First-principles data

r2SCAN run on (130)-oriented V₄CaO₆ surface (Cmcm), a half-occupied layer of CaO termination above O finished: local moment on the vanadium atoms nearest the surface = 1.53 μB